Sb2Se3 (Pnma): theory against experiment

Band gap. Calculations give 1.07 eV with HSE03, 1.94 eV with PBE0, 1.19 eV with HSEsol, 0.74 eV with vdW-DF-cx, 0.70 eV with LDA, 1.49 eV with GLLB-SC, 0.83 eV with BLYP+D3, 0.97 eV with r2SCAN, 1.82 eV with PBE0@PBE, 0.75 eV with PBE+rVV10L, 1.23 eV with HSE06+D3(BJ), 0.97 eV with r2SCAN+D3(BJ), 0.85 eV with RPBE+D3(BJ) and 1.23 eV with HSE06. Experiment gives 1.2 eV (orthorhombic, 0 K, approximate).

Electronic dielectric constant. Calculations give 17.45 with r2SCAN with independent particles and HSE06's gap. Measurements give 15.1 (Sb2S3 type, single crystal, along c, 300 K, infrared reflectivity), 13.7 (Sb2S3 type, single crystal, in the basal plane, 300 K, infrared reflectivity) and 14.5 (Sb2S3 type, single crystal, in the basal plane, 90 K, infrared reflectivity).